First-principles data

| crystal | case | theory | remark | G_rel of the product complex (25 °C, reference: infinitely separated reactants) [kJ mol⁻¹] |
|---|---|---|---|---|
| the aqueous oxidation of the Si-Si bond of Si(OH)2-Si on an edge of a ten-atom cage cut from silicon and capped with H, as on a (100) face (a cluster model of silicon) by H2O2 with F⁻ | 3 further explicit waters, etchant at 1 mol/L, its parts already together, multistep oxidation | PBE0-D3(BJ)/SMD//B3LYP-D4 | this method missed its lab check | -491.1 |